Relaxed structures from a DFT study of interstitial Ni at the As core of the Frank partial of vacancy type in GaAs (F-43m)

They can include metastable forms and reference structures, such as a clean host or a free molecule. Learned potentials proposed many of the starting structures, and made any amorphous part.

The host after the guest has left (308 As and 308 Ga atoms), relaxed in r2SCAN:
616
Lattice="21.3215 -21.2769 -1.8854 20.0624 21.2769 1.9412 0 0 16.0337" pbc="T T T"
As 23.975 -11.883 0.049
Ga 26.294 -11.048 0.028
As 26.295 -8.588 0.033
Ga 28.542 -7.621 0.007
As 33.071 -7.46 0.034
Ga 7.881 -6.603 0.047
As 28.513 -5.211 0.023
As 14.817 -4.934 0.04
Ga 24.009 -4.547 0.041
As 7.934 -4.144 0.047
Ga 30.558 -3.885 0.033
Ga 10.282 -3.467 0.015
Ga 3.37 -2.951 0.024
As 24.103 -2.111 0.039
Ga 29.545 -1.701 0.04
Ga 26.367 -1.224 0.023
As 3.528 -0.47 0.022
As 37.708 -0.359 0.049
As 19.11 -18.347 0.09
Ga 21.501 -17.588 0.092
As 21.589 -15.124 0.071
Ga 23.95 -14.349 0.058
Ga 16.952 -14.104 0.075
As 17.004 -11.637 0.068
Ga 19.353 -10.953 0.063
Ga 12.433 -10.369 0.062
As 19.381 -8.503 0.061
As 12.431 -7.905 0.056
Ga 21.704 -7.759 0.052
Ga 14.809 -7.37 0.05
Ga 35.275 -6.266 0.052
As 21.708 -5.313 0.054
Ga 17.173 -4.326 0.061
As 35.281 -3.739 0.05
Ga 37.64 -2.855 0.055
As 17.204 -1.903 0.065
Ga 19.532 -1.178 0.058
Ga 8.445 0.145 0.084
Ga 12.567 -0.641 0.21
Ga 14.944 2.103 0.228
As 12.605 1.732 0.888
Ga 9.471 7.564 1.794
As 7.359 6.184 1.947
As 14.094 7.652 1.928
As 9.534 10.025 1.879
Ga 11.685 11.326 1.916
Ga 27.463 -14.295 2.042
As 27.476 -11.791 2.045
Ga 29.689 -10.631 2.02
As 29.763 -8.165 2.034
Ga 25.154 -7.773 2.038
Ga 31.893 -6.792 2.043
As 25.153 -5.321 2.041
Ga 27.41 -4.391 2.024
As 31.888 -4.278 2.04
As 4.502 -3.833 2.036
Ga 6.889 -3.154 2.044
Ga 34.055 -2.94 2.047
As 27.731 -1.959 2.027
Ga 22.987 -1.249 2.042
As 34.063 -0.309 2.039
Ga 4.791 0.308 2.039
Ga 38.959 0.448 2.046
Ga 31.877 0.992 2.03
As 22.989 1.18 2.047
Ga 25.298 1.956 2.032
As 4.97 2.813 2.015
As 32.158 3.477 2.021
Ga 7.383 3.603 2.022
Ga 34.545 4.029 2.023
As 25.306 4.366 2.023
As 18.542 4.523 2.049
Ga 27.653 4.936 2.02
Ga 20.829 5.306 2.029
As 34.655 6.518 2.011
As 27.729 7.373 2.004
As 20.851 7.746 1.995
Ga 30.112 7.877 2.006
Ga 23.166 8.491 1.997
Ga 16.338 8.581 1.966
As 30.127 10.337 1.997
As 23.195 10.933 1.982
As 16.311 11.024 1.951
Ga 25.537 11.625 1.988
Ga 18.616 11.868 1.965
As 25.576 14.07 1.977
As 18.642 14.323 1.954
Ga 20.984 15.11 1.964
As 21.054 17.567 1.957
As 22.68 -18.411 2.105
Ga 17.941 -17.496 2.091
As 25.121 -15.153 2.071
As 18.067 -15.016 2.077
Ga 20.43 -14.285 2.075
As 20.484 -11.821 2.065
As 13.545 -11.322 2.056
Ga 22.821 -11.053 2.054
Ga 15.902 -10.712 2.068
As 22.845 -8.594 2.051
As 15.919 -8.259 2.064
As 8.968 -7.553 2.054
Ga 18.27 -7.623 2.062
Ga 11.323 -6.945 2.062
As 18.286 -5.184 2.063
As 11.323 -4.479 2.066
Ga 20.604 -4.455 2.056
Ga 13.727 -4.106 2.07
As 20.675 -2.018 2.053
As 13.73 -1.711 2.111
Ga 16.092 -1.083 2.094
As 7.115 -0.646 2.068
As 16.259 1.314 2.103
Ga 18.522 2.091 2.069
Ga 13.991 5.256 2.134
As 11.568 4.745 2.54
As 12.746 1.508 3.402
As 10.851 6.879 3.671
Ga 12.898 8.273 3.911
As 12.894 10.708 3.927
As 15.151 14.247 3.944
As 17.506 17.597 3.948
As 19.978 20.875 3.94
Ga 26.277 -11.044 4.048
As 26.283 -8.583 4.048
As 12.455 -7.941 4.036
Ga 28.515 -7.586 4.028
As 33.077 -7.473 4.045
As 28.497 -5.187 4.038
Ga 24.015 -4.548 4.045
Ga 30.555 -3.884 4.041
As 35.279 -3.74 4.049
Ga 3.352 -2.959 4.032
As 24.107 -2.113 4.045
Ga 29.544 -1.698 4.024
Ga 26.372 -1.228 4.04
As 3.476 -0.477 4.011
As 37.705 -0.357 4.047
Ga 1.15 0.392 4.003
As 30.535 0.5 4.039
Ga 35.359 0.511 4.033
As 26.402 1.154 4.044
Ga 15.042 2.111 4.04
As 35.619 3.043 4.029
Ga 3.755 3.644 3.998
As 28.739 4.124 4.043
As 21.919 4.454 4.04
Ga 31.129 4.483 4.037
Ga 24.225 5.198 4.043
As 31.213 6.944 4.016
Ga 33.579 7.49 4.012
As 24.276 7.629 4.001
As 17.442 7.779 3.99
Ga 26.616 8.289 3.988
Ga 19.736 8.589 3.999
As 26.647 10.721 3.985
As 19.752 11.035 3.976
Ga 29.022 11.268 4
Ga 15.133 11.769 3.954
Ga 22.078 11.803 3.983
As 22.123 14.256 3.972
Ga 24.477 14.977 3.983
Ga 17.47 15.129 3.956
Ga 19.878 18.399 3.955
As 19.104 -18.347 4.101
Ga 21.495 -17.587 4.107
As 21.582 -15.123 4.085
Ga 23.94 -14.346 4.076
Ga 16.951 -14.11 4.078
As 23.963 -11.88 4.064
As 17.006 -11.644 4.067
Ga 19.353 -10.956 4.068
Ga 12.444 -10.39 4.055
As 19.385 -8.505 4.062
Ga 21.708 -7.761 4.055
Ga 14.819 -7.368 4.081
Ga 7.865 -6.623 4.06
Ga 35.276 -6.268 4.058
As 21.714 -5.315 4.055
As 14.841 -4.933 4.09
Ga 17.191 -4.329 4.077
As 7.905 -4.157 4.067
Ga 37.638 -2.854 4.061
As 17.256 -1.909 4.076
Ga 19.565 -1.17 4.061
As 19.564 1.262 4.098
Ga 21.862 2.019 4.053
As 8.552 2.601 4.054
As 15.173 4.506 4.095
Ga 17.432 5.346 4.051
Ga 10.278 -3.631 4.17
Ga 12.694 -0.784 4.153
Ga 8.24 0.09 4.163
Ga 11.02 3.095 4.26
As 10.347 -1.226 4.844
Ga 28.617 1.832 4.798
Ga 9.562 7.31 5.799
As 9.602 9.866 5.838
As 7.35 6.136 5.908
As 13.996 7.523 5.946
Ga 11.686 11.303 5.929
As 27.491 -11.81 6.039
Ga 29.717 -10.675 5.96
As 29.775 -8.194 6.005
Ga 31.892 -6.79 6.04
Ga 27.407 -4.382 6.045
As 31.888 -4.273 6.046
As 4.472 -3.847 6.044
As 27.743 -1.953 6.045
As 34.127 -0.339 6.048
Ga 4.66 0.328 6.034
Ga 31.937 0.872 6.039
Ga 25.227 1.916 6.039
As 4.952 2.813 6.005
As 32.156 3.413 6.029
Ga 7.382 3.581 6.029
Ga 34.531 4.019 6.03
As 25.345 4.345 6.029
Ga 27.675 5.068 6.025
Ga 20.809 5.294 6.044
As 34.653 6.508 6.017
As 27.713 7.465 6.011
As 20.86 7.735 6
Ga 30.111 7.891 6.015
Ga 16.25 8.514 5.984
Ga 23.17 8.487 6.003
As 30.136 10.343 6.005
As 23.192 10.926 5.989
As 16.284 10.977 5.964
Ga 25.536 11.596 5.996
Ga 18.592 11.844 5.976
As 25.567 14.045 5.989
As 18.628 14.305 5.964
Ga 20.97 15.097 5.972
As 21.04 17.558 5.965
As 22.688 -18.41 6.114
Ga 17.937 -17.493 6.102
As 25.138 -15.152 6.076
As 18.062 -15.013 6.089
Ga 20.424 -14.282 6.087
Ga 27.498 -14.321 6.053
As 20.479 -11.817 6.076
As 13.547 -11.333 6.063
Ga 22.814 -11.048 6.068
Ga 15.907 -10.737 6.073
As 22.841 -8.588 6.064
As 15.936 -8.295 6.065
Ga 25.148 -7.766 6.052
As 8.977 -7.568 6.061
Ga 18.278 -7.636 6.069
Ga 11.366 -7.086 6.063
As 25.149 -5.314 6.054
As 18.304 -5.202 6.069
As 11.411 -4.664 6.075
Ga 20.614 -4.465 6.062
Ga 13.743 -4.002 6.095
Ga 6.845 -3.166 6.073
Ga 34.071 -2.955 6.055
As 20.683 -2.031 6.062
Ga 22.989 -1.26 6.051
Ga 16.194 -1.037 6.09
As 6.921 -0.641 6.099
Ga 38.945 0.449 6.057
As 22.949 1.167 6.052
As 16.056 1.367 6.147
Ga 18.386 2.105 6.086
As 18.511 4.533 6.074
Ga 13.892 5.071 6.081
As 13.843 -1.557 6.162
As 12.107 3.431 6.39
Ga 28.615 1.832 7.272
As 10.371 -1.21 7.409
As 10.712 6.842 7.856
Ga 12.826 8.191 7.944
As 12.876 10.656 7.939
Ga 26.291 -11.047 8.047
As 26.292 -8.587 8.05
Ga 28.539 -7.62 8.023
As 28.509 -5.21 8.039
Ga 10.294 -3.64 8.004
Ga 3.345 -2.957 8.045
Ga 29.544 -1.7 8.049
Ga 26.369 -1.224 8.043
As 3.451 -0.473 8.041
Ga 8.301 0.158 8.02
Ga 1.134 0.395 8.024
As 30.533 0.5 8.039
As 26.402 1.156 8.035
As 35.617 3.043 8.038
Ga 3.771 3.648 8.009
As 28.736 4.127 8.012
As 21.926 4.451 8.042
Ga 31.127 4.481 8.018
Ga 24.229 5.195 8.015
As 31.213 6.939 8.016
Ga 33.58 7.484 8.017
As 24.272 7.625 8.012
As 17.449 7.777 7.985
Ga 26.612 8.281 8.032
Ga 19.741 8.584 7.993
As 26.642 10.712 8.011
As 19.751 11.031 7.981
Ga 29.016 11.257 8.009
Ga 15.11 11.752 7.96
Ga 22.074 11.797 7.989
As 15.141 14.238 7.953
As 22.113 14.248 7.98
Ga 24.464 14.965 7.987
Ga 17.461 15.124 7.964
As 17.498 17.595 7.956
Ga 19.87 18.399 7.964
As 19.966 20.876 7.952
As 19.107 -18.346 8.108
Ga 21.497 -17.586 8.113
As 21.586 -15.122 8.09
Ga 23.946 -14.346 8.08
Ga 16.951 -14.106 8.093
As 23.972 -11.88 8.068
As 17.005 -11.64 8.085
Ga 19.352 -10.954 8.082
Ga 12.444 -10.427 8.075
As 19.383 -8.504 8.079
As 12.467 -7.987 8.069
Ga 21.705 -7.759 8.07
As 33.071 -7.461 8.051
Ga 14.828 -7.397 8.061
Ga 7.872 -6.628 8.063
Ga 35.274 -6.267 8.07
As 21.711 -5.313 8.071
As 14.865 -4.969 8.056
Ga 24.011 -4.546 8.059
Ga 17.206 -4.336 8.072
As 7.919 -4.165 8.063
Ga 30.555 -3.887 8.051
As 35.279 -3.739 8.068
Ga 37.637 -2.854 8.073
As 24.106 -2.111 8.059
As 17.278 -1.917 8.085
Ga 19.582 -1.176 8.074
As 37.705 -0.358 8.069
Ga 35.359 0.511 8.062
As 19.573 1.256 8.057
Ga 21.868 2.017 8.057
As 8.585 2.795 8.059
As 15.113 4.514 8.123
Ga 17.385 5.346 8.083
Ga 12.689 -0.619 8.166
Ga 14.947 2.109 8.25
Ga 10.724 4.317 8.18
As 12.605 1.725 8.926
Ga 9.474 7.556 9.809
As 14.095 7.649 9.946
As 9.535 10.02 9.895
Ga 11.685 11.324 9.933
Ga 29.689 -10.63 10.033
As 29.761 -8.164 10.048
Ga 11.349 -7.024 10.041
As 11.363 -4.587 10.034
Ga 27.409 -4.392 10.044
As 4.495 -3.837 10.045
As 27.73 -1.96 10.05
As 7.045 -0.633 10.038
Ga 4.748 0.313 10.016
Ga 31.876 0.991 10.048
Ga 25.298 1.953 10.049
As 4.963 2.814 10.026
As 32.157 3.476 10.038
Ga 34.544 4.028 10.041
As 25.303 4.361 10.04
Ga 27.649 4.93 10.036
Ga 20.827 5.303 10.043
As 7.363 6.173 9.96
As 34.654 6.515 10.029
As 27.725 7.363 10.02
As 20.847 7.742 10.011
Ga 30.107 7.867 10.022
Ga 23.161 8.485 10.012
Ga 16.338 8.579 9.983
As 30.128 10.322 10.013
As 23.189 10.926 9.998
As 16.309 11.021 9.969
Ga 25.529 11.613 10.002
Ga 18.613 11.864 9.982
As 25.567 14.056 9.993
As 18.636 14.319 9.972
Ga 20.976 15.104 9.982
As 21.037 17.561 9.974
As 22.686 -18.412 10.121
Ga 17.941 -17.495 10.112
As 25.124 -15.155 10.088
As 18.066 -15.015 10.098
Ga 20.43 -14.284 10.096
Ga 27.468 -14.3 10.056
As 20.483 -11.819 10.085
As 27.477 -11.794 10.059
As 13.549 -11.336 10.087
Ga 22.82 -11.052 10.074
Ga 15.904 -10.717 10.088
As 22.844 -8.593 10.071
As 15.924 -8.267 10.087
Ga 25.153 -7.773 10.057
As 8.972 -7.563 10.07
Ga 18.273 -7.625 10.082
Ga 31.892 -6.792 10.058
As 25.151 -5.32 10.061
As 18.294 -5.188 10.088
Ga 20.61 -4.457 10.077
As 31.887 -4.277 10.057
Ga 13.749 -4.122 10.055
Ga 6.88 -3.143 10.056
Ga 34.055 -2.938 10.065
As 20.685 -2.02 10.085
As 13.791 -1.729 10.082
Ga 22.994 -1.25 10.067
Ga 16.136 -1.094 10.079
As 34.064 -0.308 10.058
Ga 38.952 0.449 10.072
As 22.99 1.178 10.064
As 16.263 1.306 10.119
Ga 18.523 2.09 10.081
Ga 7.388 3.585 10.052
As 18.54 4.521 10.063
Ga 13.994 5.254 10.149
As 11.578 4.729 10.57
As 10.321 -1.242 11.237
As 12.76 1.478 11.433
As 10.852 6.872 11.688
Ga 12.896 8.268 11.927
As 12.894 10.704 11.944
Ga 28.516 -7.587 12.045
Ga 10.279 -3.538 12.011
Ga 3.362 -2.956 12.047
Ga 29.541 -1.699 12.04
As 3.502 -0.475 12.031
Ga 1.169 0.39 12.026
As 35.619 3.044 12.049
Ga 3.762 3.64 12.018
As 31.213 6.94 12.033
Ga 33.581 7.481 12.036
As 24.273 7.625 12.017
As 17.441 7.776 12.008
Ga 26.615 8.282 12.002
Ga 19.737 8.585 12.016
As 26.643 10.715 12
As 19.75 11.033 11.993
Ga 29.02 11.26 12.012
Ga 15.132 11.767 11.971
Ga 22.076 11.8 11.999
As 15.15 14.245 11.962
As 22.119 14.253 11.989
Ga 24.472 14.976 11.996
Ga 17.468 15.127 11.974
As 17.502 17.596 11.966
Ga 19.873 18.399 11.976
As 19.968 20.876 11.972
As 19.11 -18.347 12.119
Ga 21.502 -17.591 12.124
As 21.586 -15.125 12.102
Ga 23.945 -14.35 12.093
Ga 16.951 -14.109 12.099
As 23.966 -11.883 12.081
As 17.004 -11.642 12.091
Ga 19.353 -10.955 12.089
Ga 26.28 -11.046 12.063
Ga 12.446 -10.385 12.081
As 26.285 -8.585 12.065
As 19.382 -8.504 12.086
As 12.447 -7.931 12.066
Ga 21.707 -7.761 12.077
As 33.076 -7.473 12.06
Ga 14.816 -7.364 12.096
Ga 7.874 -6.605 12.072
Ga 35.276 -6.268 12.075
As 21.712 -5.315 12.08
As 28.498 -5.187 12.056
As 14.826 -4.927 12.107
Ga 24.014 -4.549 12.067
Ga 17.183 -4.33 12.093
As 7.911 -4.142 12.076
Ga 30.555 -3.883 12.059
As 35.28 -3.74 12.066
Ga 37.639 -2.854 12.08
As 24.104 -2.114 12.071
As 17.235 -1.908 12.1
Ga 19.554 -1.173 12.085
Ga 26.37 -1.231 12.064
Ga 12.575 -0.862 12.052
As 37.707 -0.357 12.073
Ga 8.369 0.017 12.081
As 30.534 0.498 12.057
Ga 35.36 0.512 12.055
As 26.4 1.151 12.063
As 19.559 1.259 12.113
Ga 21.859 2.015 12.068
Ga 15.041 2.104 12.056
As 8.559 2.57 12.063
As 28.737 4.121 12.06
As 15.174 4.502 12.111
As 21.915 4.451 12.056
Ga 31.128 4.48 12.055
Ga 24.223 5.195 12.059
Ga 17.435 5.342 12.068
Ga 11.021 3.058 12.277
Ga 28.615 1.83 12.817
Ga 9.558 7.316 13.811
As 7.356 6.131 13.92
As 9.601 9.87 13.852
Ga 11.685 11.303 13.944
Ga 29.718 -10.674 13.975
As 29.776 -8.194 14.021
Ga 4.771 0.303 14.03
As 4.973 2.804 14.016
As 32.156 3.413 14.047
Ga 7.4 3.569 14.036
As 25.344 4.346 14.045
Ga 27.677 5.068 14.041
As 34.653 6.509 14.042
As 13.998 7.523 13.963
As 27.714 7.467 14.028
As 20.86 7.733 14.018
Ga 30.114 7.891 14.031
Ga 16.252 8.514 14.002
Ga 23.173 8.488 14.02
As 30.135 10.347 14.022
As 23.194 10.929 14.006
As 16.286 10.977 13.982
Ga 25.541 11.602 14.01
Ga 18.594 11.844 13.993
As 25.573 14.052 14.001
As 18.63 14.306 13.982
Ga 20.974 15.1 13.99
As 21.047 17.56 13.981
As 22.701 -18.412 14.13
Ga 17.94 -17.494 14.119
As 25.145 -15.159 14.091
As 18.064 -15.013 14.106
Ga 20.427 -14.283 14.103
Ga 27.503 -14.322 14.064
As 20.481 -11.818 14.094
As 27.493 -11.811 14.054
As 13.539 -11.314 14.094
Ga 22.817 -11.05 14.084
Ga 15.904 -10.727 14.094
As 22.842 -8.59 14.082
As 15.921 -8.28 14.091
Ga 25.151 -7.768 14.069
Ga 18.27 -7.631 14.091
As 8.98 -7.542 14.076
Ga 11.356 -6.973 14.062
Ga 31.893 -6.791 14.057
As 25.151 -5.316 14.073
As 18.284 -5.195 14.095
As 11.336 -4.526 14.051
Ga 20.602 -4.466 14.083
Ga 27.409 -4.384 14.064
As 31.89 -4.274 14.062
Ga 13.701 -3.973 14.092
As 4.5 -3.833 14.056
Ga 6.882 -3.127 14.09
Ga 34.072 -2.955 14.072
As 20.66 -2.031 14.089
As 27.745 -1.955 14.063
Ga 22.974 -1.26 14.073
Ga 16.092 -1.06 14.086
As 7.064 -0.624 14.109
As 34.125 -0.339 14.067
Ga 38.96 0.449 14.079
Ga 31.935 0.87 14.058
As 22.945 1.167 14.07
Ga 25.225 1.914 14.056
Ga 18.377 2.092 14.103
Ga 34.531 4.02 14.051
As 18.506 4.525 14.093
Ga 13.903 5.072 14.1
Ga 20.809 5.289 14.062
As 13.706 -1.521 14.152
As 16.04 1.357 14.161
As 12.099 3.455 14.41
Ga 28.615 1.833 15.291
As 10.377 -1.137 15.385
As 10.703 6.855 15.869
Ga 1.187 0.389 16.04
Ga 3.786 3.636 16.018
As 28.737 4.13 16.029
Ga 31.129 4.482 16.035
Ga 24.232 5.198 16.033
As 31.213 6.944 16.034
Ga 33.578 7.495 16.04
As 24.277 7.631 16.03
As 17.451 7.777 16.003
Ga 12.824 8.192 15.959
Ga 26.62 8.29 16.048
Ga 19.745 8.586 16.011
As 12.875 10.658 15.955
As 26.649 10.726 16.027
As 19.755 11.034 15.998
Ga 29.027 11.275 16.024
Ga 15.11 11.752 15.976
Ga 22.081 11.803 16.007
As 15.143 14.239 15.969
As 22.124 14.256 15.996
Ga 24.477 14.98 16.001
Ga 17.464 15.125 15.981
As 17.505 17.597 15.973
Ga 19.881 18.4 15.982
As 19.989 20.877 15.977
As 30.531 0.5 16.057
Ga 35.361 0.51 16.079
As 26.401 1.157 16.052
As 19.565 1.255 16.075
Ga 21.864 2.014 16.075
As 8.595 2.811 16.084
As 35.619 3.042 16.056
As 15.116 4.514 16.145
As 21.926 4.451 16.06
Ga 17.389 5.345 16.102
Ga 10.7 4.339 16.189
